rhombohedral ThOI2 (R3m) was studied in r²SCAN+D3(BJ), where its cell parameter a equals 4.034 Å, its c equals 24.65 Å, its volumetric mass density equals 7.197 g/cc, its ⟨d_NN⟩ equals 2.826 Å and its average interlayer spacing equals 8.216 Å. A two-dimensional (2D) nanosheet of monoclinic HfSSe (Cm) (2L) was studied in DFT-LDA, where its E_vac − E_CBM equals 5.41 eV. Within r²SCAN, rhombohedral LaRuCo2 (R3m) is found to have a cell parameter a of 4.185 Å, a c of 15.25 Å, a volumetric mass density of 7.710 g/cc, a ⟨d_NN⟩ of 2.535 Å and a minimum nearest-neighbour distance of 2.432 Å. Within r²SCAN+rVV10, neutral copper at an interstitial site (Cu_i) in orthorhombic MgHg3Se2Te2 (Pmm2) (32-atom supercell, elemental reference states) is found to have a ΔE_f of 1.34 eV.